Computed values

## monoclinic BiInS2 (space group C2/m)
r2SCAN+rVV10 results
absorption of a small sphere in water (400 to 700 nm): 7.8 μm²/μm³
absorption of a small sphere in water (700 to 1350 nm): 1.6 μm²/μm³

## HfZr2Ni2 (space group P4/mbm)
DFT (r2SCAN) results
absorption of a small sphere in water (400 to 700 nm): 16 μm²/μm³
absorption of a small sphere in water (700 to 1350 nm): 3.9 μm²/μm³

## tetragonal Mg2Rh9Ir (space group P4/mmm)
DFT (r2SCAN) results
absorption of a small sphere in water (400 to 700 nm): 8.8 μm²/μm³
absorption of a small sphere in water (700 to 1350 nm): 1.9 μm²/μm³

## hexagonal Mg2Ni3Ga (space group P63/mmc)
DFT (r2SCAN) results
absorption of a small sphere in water (400 to 700 nm): 21 μm²/μm³
absorption of a small sphere in water (700 to 1350 nm): 4.3 μm²/μm³